Simulation summary

According to hybrid DFT (HSE06), the C-C pair (C_{O}–C_{O}) in o-hafnium dioxide in Pca21 (charge +1, spin 1/2, on the O site with 4 Hf at a mean 2.18 Å and the O site with 4 Hf at a mean 2.18 Å, about C1 symmetry, nucleus: Hf with 6 O at 1.97 to 2.48 Å and 2 C at 2.27 to 2.29 Å, 2.27 Å from the atom with the most spin) (remark: hardly checked against measurements for such a metal; the electron may be partly the host's own; the orbital term is left out, and may be large; the isotropic part lacks core polarization) has a ¹⁷⁷Hf isotropic hyperfine parameter a_iso of -21.4 MHz and a ¹⁷⁷Hf anisotropic hyperfine parameter b (A∥ = a + 2b) of 6.02 MHz.